Task: estimate the r2SCAN meta-GGA result for a neutral Xe interstitial in MgIn2SnO6 (space group R3) (40-atom cell).
Answer: maximum host-atom displacement Δr_max 0.922 angstrom

Task: estimate the r2SCAN+D3(BJ) result for Hfᵢ⁰ in Hf₂Sn₂S₃Se₅ (space group P3m1) (36-atom supercell).
Answer: maximum host-atom displacement Δr_max 2.809 angstrom

Task: estimate the r2SCAN meta-GGA result for Va(Sc)⁰ (site 2 of 3) in Sc₅Rh₆Ga (space group Immm) (24-atom supercell).
Answer: maximum host-atom displacement Δr_max 0.128 angstrom

Q: What does DFT (PBEsol) give for a neutral Te-on-Si antisite (site 1 of 2) in La5Si2Te (space group Fmmm) (32-atom cell)?
A: The maximum host-atom displacement Δr_max is 0.312 angstrom.

Q: What does r2SCAN meta-GGA give for Oᵢ⁰ in AgIn₂ (space group Fm3̄m) (24-atom supercell)?
A: The maximum host-atom displacement Δr_max is 0.596 angstrom.

Q: What does r2SCAN meta-GGA give for Va(Sb)⁰ in Na₄Ag₂PSb (space group Amm2) (32-atom supercell)?
A: The maximum host-atom displacement Δr_max is 0.245 angstrom.

Q: What does r2SCAN meta-GGA give for a neutral Sb-on-Sc antisite (13-fold site) in Sc4CoSb (space group C2/c) (24-atom cell)?
A: The maximum host-atom displacement Δr_max is 1.484 angstrom.

Task: estimate the r2SCAN meta-GGA result for Oᵢ⁰ in Hf₁₀In₃Sb₃ (space group P6̄2m) (32-atom supercell).
Answer: maximum host-atom displacement Δr_max 0.085 angstrom

Q: What does r2SCAN meta-GGA give for Oᵢ⁰ in W₄MoO₁₂ (space group I4/mmm) (34-atom supercell)?
A: The maximum host-atom displacement Δr_max is 0.836 angstrom.

Task: estimate the HSE06 hybrid DFT result for Va(O)⁰ (site 4 of 6) in ordered Hf₀.₇₅Zr₀.₂₅O₂ (space group Amm2) (24-atom supercell).
Answer: maximum host-atom displacement Δr_max 0.074 angstrom

Q: What does r2SCAN meta-GGA give for Seᵢ⁰ in Cd₅HgS₄Se₂ (space group P3m1) (36-atom supercell)?
A: The maximum host-atom displacement Δr_max is 1.434 angstrom.

Task: estimate the r2SCAN meta-GGA result for Hᵢ⁰ in Mg₂CdZnO₄ (space group Cm) (32-atom supercell).
Answer: maximum host-atom displacement Δr_max 0.395 angstrom

Task: estimate the r2SCAN meta-GGA result for Liᵢ⁰ in Cs₂SrMnBr₆ (space group P3̄m1) (30-atom supercell).
Answer: maximum host-atom displacement Δr_max 1.428 angstrom

Task: estimate the r2SCAN meta-GGA result for Oᵢ⁰ in Ca₂Ir₂GaSi (space group P4mm) (24-atom supercell).
Answer: maximum host-atom displacement Δr_max 0.216 angstrom

Task: estimate the DFT (PBEsol) result for Va(Cd)⁰ in Cs₂Cd₂SPo₂ (space group C2/m) (28-atom supercell).
Answer: maximum host-atom displacement Δr_max 0.334 angstrom

Q: What does r2SCAN meta-GGA give for Hᵢ⁰ in Ba₃Ga₂ (space group P4/mbm) (40-atom supercell)?
A: The maximum host-atom displacement Δr_max is 0.160 angstrom.

Q: What does r2SCAN meta-GGA give for Fᵢ⁰ in GaAl₆P₆As (space group R3m) (42-atom supercell)?
A: The maximum host-atom displacement Δr_max is 0.352 angstrom.

Q: What does r2SCAN meta-GGA give for a neutral Ag interstitial in La2YAg (space group C2/m) (32-atom cell)?
A: The maximum host-atom displacement Δr_max is 0.438 angstrom.

Task: estimate the r2SCAN meta-GGA result for Fᵢ⁰ in Cd₄SSeTe₂ (space group Amm2) (32-atom supercell).
Answer: maximum host-atom displacement Δr_max 0.273 angstrom

Task: estimate the r2SCAN meta-GGA result for a neutral H interstitial in Ba2RuN2 (space group I4/mmm) (25-atom cell).
Answer: maximum host-atom displacement Δr_max 0.172 angstrom

Task: estimate the r2SCAN meta-GGA result for Pdᵢ⁰ in SrPd₂Bi₂ (space group P1̄) (30-atom supercell).
Answer: maximum host-atom displacement Δr_max 0.388 angstrom

Task: estimate the r2SCAN meta-GGA result for Cᵢ⁰ in CaZn (space group Cmcm) (24-atom supercell).
Answer: maximum host-atom displacement Δr_max 0.388 angstrom

Task: estimate the r2SCAN meta-GGA result for Nᵢ⁰ in Hf₃Co₂Zn₃ (space group P31m) (24-atom supercell).
Answer: maximum host-atom displacement Δr_max 0.392 angstrom

Q: What does r2SCAN meta-GGA give for a neutral O interstitial in Ir2B3 (space group P63/mmc) (70-atom cell) (remark: doubtful: the cell, or its vacuum, may be too small for this result)?
A: The maximum host-atom displacement Δr_max is 0.739 angstrom.

Task: estimate the r2SCAN+D3(BJ) result for Zrᵢ⁰ in HfZrTiTe₆ (space group P3m1) (36-atom supercell).
Answer: maximum host-atom displacement Δr_max 0.115 angstrom

Q: What does HSE06 hybrid DFT give for a neutral Br interstitial in KAs4O6Br (space group P6/mmm) (36-atom cell)?
A: The maximum host-atom displacement Δr_max is 1.269 angstrom.

Q: What does r2SCAN meta-GGA give for Alᵢ⁰ in Ti₂AlSn (space group P4/mmm) (32-atom supercell)?
A: The maximum host-atom displacement Δr_max is 1.222 angstrom.

Q: What does r2SCAN meta-GGA give for Nᵢ⁰ in KH₂N (space group P2₁2₁2) (32-atom supercell)?
A: The maximum host-atom displacement Δr_max is 1.002 angstrom.

Task: estimate the r2SCAN meta-GGA result for Heᵢ⁰ in MgY₂Rh (space group P4/mmm) (32-atom supercell).
Answer: maximum host-atom displacement Δr_max 0.186 angstrom

Task: estimate the HSE06 hybrid DFT result for Heᵢ⁰ in SrPtWO₆ (space group P312) (27-atom supercell).
Answer: maximum host-atom displacement Δr_max 0.034 angstrom

Q: What does r2SCAN meta-GGA give for Va(B)⁰ in Cr₃B₂ (space group P4/mbm) (30-atom supercell)?
A: The maximum host-atom displacement Δr_max is 0.050 angstrom.

Q: What does r2SCAN+rVV10 give for a neutral O interstitial in TiMo3Se7Te (space group P1) (24-atom cell)?
A: The maximum host-atom displacement Δr_max is 0.603 angstrom.